Calculated properties

compound  symmetry  system  functional  remark  result
sodium trichloride  #62  n-type carriers  r²SCAN + spin-orbit coupling  -  Seebeck coefficient S at T = 300 K and doping concentration 1e+18 cm⁻³ -736 μV K⁻¹; Seebeck coefficient S at T = 300 K and doping concentration 1e+19 cm⁻³ -538 μV K⁻¹; Seebeck coefficient S at T = 300 K and doping concentration 1e+20 cm⁻³ -341 μV K⁻¹; Seebeck coefficient S at T = 300 K and doping concentration 1e+21 cm⁻³ -152 μV K⁻¹
Co2MnAl  #225  at 600 K  r2SCAN  metallic, and in good metals electrons carry most of the heat; the lattice part leaves out scattering by electrons, so may be too high  lattice thermal conductivity 22 W m⁻¹ K⁻¹; lattice thermal conductivity without isotope scattering 22 W m⁻¹ K⁻¹; κ_ph with boundary scattering for 100 nm grains 16 W m⁻¹ K⁻¹; lattice thermal diffusivity (D_lat) 6.3 mm²/s; C_V 3.53 MJ/(m³ K); heat-capacity-weighted anharmonic linewidth-to-frequency ratio in percent 0.82
anti-K2NiF4-type Ca4P2O  -  -  r2SCAN  -  ∂P_a/∂T at constant strain at 300 K 2.6 MPa/K; thermal pressure slope ∂P_th/∂T along b at 300 K 2.6 MPa/K; thermal pressure slope ∂P_th/∂T along c at 300 K 3.7 MPa/K
lithium holmium tetraphosphate  #15  at 300 K  r2SCAN  -  median phonon MFP for thermal transport 24 nm; thermal-conductivity-weighted median phonon group velocity 3.0 km s⁻¹; median lifetime of the phonons responsible for heat conduction 8.0 ps
ordered Sn0.5Si0.5Se2  #112  -  r²SCAN+rVV10 and r²SCAN  signs depend on the cell's orientation  piezoelectric tensor component e14 0.08 C/m2; piezoelectric tensor component e36 0.11 C/m2
Na2OsO4  #189  holes in the valence band  HSE06 + spin-orbit coupling  -  Seebeck coefficient S at T = 300 K and doping concentration 1e+18 cm⁻³ 701 μV K⁻¹; Seebeck coefficient S at T = 300 K and doping concentration 1e+19 cm⁻³ 503 μV K⁻¹; Seebeck coefficient S at T = 300 K and doping concentration 1e+20 cm⁻³ 310 μV K⁻¹; Seebeck coefficient S at T = 300 K and doping concentration 1e+21 cm⁻³ 139 μV K⁻¹
Na2ZrSe3  #12  at 300 K  r2SCAN  -  lattice thermal conductivity 1.4 W m⁻¹ K⁻¹; lattice thermal conductivity without isotope scattering 1.4 W m⁻¹ K⁻¹; κ_ph with boundary scattering for 100 nm grains 1.2 W m⁻¹ K⁻¹; lattice thermal diffusivity (D_lat) 0.85 mm²/s; C_V 1.66 MJ/(m³ K); heat-capacity-weighted anharmonic linewidth-to-frequency ratio in percent 3.8
VS3  #11  -  r²SCAN+rVV10  without LO-TO splitting  highest-frequency Γ mode without LO–TO splitting 603 1/cm
Mg2ZnMoO6  #146  -  r2SCAN  -  NLO coefficient d_powder 8.70 pm/V; d_max for E(2ω) ∥ E(ω) 12.0 pm/V; Miller δ 0.240 pm/V
Sr2PtSbO6  #12  -  r2SCAN  -  √⟨u_a²⟩ of Sb at 298 K 0.065 Å; root-mean-square displacement of antimony atoms along b at 298 K 0.059 Å; rms displacement of Sb along c at 298 K 0.065 Å; √⟨u_a²⟩ of O at 298 K 0.089 Å; root-mean-square displacement of oxygen atoms along b at 298 K 0.092 Å; rms displacement of O along c at 298 K 0.092 Å
LuCuS2  Pnma  -  r2SCAN  -  vibrational Helmholtz free energy at 50 K 32 meV per atom; vibrational Helmholtz free energy at 100 K 28 meV per atom; vibrational Helmholtz free energy at 200 K 8 meV per atom; vibrational Helmholtz free energy at 298 K -23 meV per atom; vibrational Helmholtz free energy at 600 K -159 meV per atom; vibrational Helmholtz free energy at 1000 K -398 meV per atom
BaSiO3  R-3m  holes  r²SCAN + spin-orbit coupling  -  Seebeck coefficient S at T = 300 K and doping concentration 1e+18 cm⁻³ 584 μV K⁻¹; Seebeck coefficient S at T = 300 K and doping concentration 1e+19 cm⁻³ 387 μV K⁻¹; Seebeck coefficient S at T = 300 K and doping concentration 1e+20 cm⁻³ 199 μV K⁻¹; Seebeck coefficient S at T = 300 K and doping concentration 1e+21 cm⁻³ 65 μV K⁻¹
Ba2TaMoO6  #225  -  r²SCAN+U and HSE06  -  high-frequency dielectric constant 5.34; vibrational part of the static dielectric constant 15.4; RI 2.31; birefringence 0.000; sub-bandgap reflectance 0.157; α_el 19.7 Å³ per formula unit
barium zirconium oxide  #140  barium 3d5/2 core state  HSE06  -  binding energy with respect to the top of the valence band 773.31 eV
NaBr·2H2O  #14  -  r²SCAN+rVV10  -  average self-force constant of Na 54 N/m; average self-force constant of O 555 N/m; average self-force constant of H 271 N/m; average self-force constant of Br 40 N/m
Ba2VSi2O8  #100  -  r²SCAN+U and HSE06  -  single-crystal elastic constant C11 194 GPa; single-crystal elastic constant C12 91.3 GPa; single-crystal elastic constant C13 49.7 GPa; single-crystal elastic constant C33 102 GPa; single-crystal elastic constant C44 31.7 GPa; single-crystal elastic constant C66 70.5 GPa
NaHgCl3  Pnma  electrons  HSE06 + spin-orbit coupling  -  Seebeck coefficient S at T = 300 K and doping concentration 1e+18 cm⁻³ -415 μV K⁻¹; Seebeck coefficient S at T = 300 K and doping concentration 1e+19 cm⁻³ -224 μV K⁻¹; Seebeck coefficient S at T = 300 K and doping concentration 1e+20 cm⁻³ -76 μV K⁻¹
BaTaAsO6  #149  -  r2SCAN  -  highest polar LO phonon frequency 705 1/cm
KHC4O4Cl2  #1  -  r2SCAN  signs depend on the cell's orientation  piezoelectric tensor component e31 -0.15 C/m2; piezoelectric tensor component e32 -0.15 C/m2; piezoelectric tensor component e33 -0.32 C/m2; piezoelectric tensor component e34 -0.05 C/m2; piezoelectric tensor component e35 0.00 C/m2; piezoelectric tensor component e36 -0.03 C/m2
Ca3Ir(CN)3  #176  holes in the valence band  r²SCAN + spin-orbit coupling  The undoped crystal's own electrons and holes change the coefficient by 10 μV/K or more up to 10¹⁸ per cm³ at 600 K and up to 10¹⁹ at 900 K, and the second set's often at heavier doping and lower temperature too. Those values, of which some even have their sign reversed, hang on the gap, and on giving electrons and holes the same relaxation time. r2SCAN usually makes a gap too narrow. HSE06 gives these bands a gap of 1.43 eV  Seebeck coefficient S at T = 900 K and doping concentration 1e+18 cm⁻³ -301 μV K⁻¹; Seebeck coefficient S at T = 900 K and doping concentration 1e+19 cm⁻³ 476 μV K⁻¹; Seebeck coefficient S at T = 900 K and doping concentration 1e+20 cm⁻³ 417 μV K⁻¹; Seebeck coefficient S at T = 900 K and doping concentration 1e+21 cm⁻³ 216 μV K⁻¹
TlHP2O7  P21/c  electrons  r²SCAN + spin-orbit coupling  -  Seebeck coefficient S at T = 300 K and doping concentration 1e+18 cm⁻³ -418 μV K⁻¹; Seebeck coefficient S at T = 300 K and doping concentration 1e+19 cm⁻³ -226 μV K⁻¹; Seebeck coefficient S at T = 300 K and doping concentration 1e+20 cm⁻³ -76 μV K⁻¹
Ag2Cr2GeS6  #12  at 300 K  r2SCAN  -  lattice contribution to the thermal conductivity parallel to a 5.0 W m⁻¹ K⁻¹; κ_ph ∥ b 4.2 W m⁻¹ K⁻¹; lattice thermal conductivity along the c axis 4.4 W m⁻¹ K⁻¹
SiAsTe3  #148  -  r²SCAN+rVV10  -  pressure derivative of the highest mode frequency 3.4 cm-1/GPa; γ_i of the highest-frequency mode 0.16; minimum phonon Gruneisen parameter with a low-frequency cutoff of 50 cm-1 0.1; bulk modulus of elasticity 24 GPa
AuInSnSe3  #63  -  r²SCAN + spin-orbit coupling  The undoped crystal's own electrons and holes change the coefficient by 10 μV/K or more up to 10¹⁹ per cm³ at 600 K and up to 10¹⁹ at 900 K, and the second set's often at heavier doping and lower temperature too. Those values hang on the gap, and on giving electrons and holes the same relaxation time. r2SCAN usually makes a gap too narrow. HSE06 gives these bands a gap of 0.63 eV  intrinsic a-axis conductivity per unit relaxation time (σ_a/τ) at T = 300 K 0.0022 ×10¹⁸ per Ω m s; intrinsic a-axis conductivity per unit relaxation time (σ_a/τ) at T = 600 K 0.18 ×10¹⁸ per Ω m s; intrinsic a-axis conductivity per unit relaxation time (σ_a/τ) at T = 900 K 0.99 ×10¹⁸ per Ω m s; undoped electrical conductivity over relaxation time along the b axis at 300 K 0.0029 ×10¹⁸ per Ω m s; undoped electrical conductivity over relaxation time along the b axis at 600 K 0.26 ×10¹⁸ per Ω m s; undoped electrical conductivity over relaxation time along the b axis at 900 K 1.4 ×10¹⁸ per Ω m s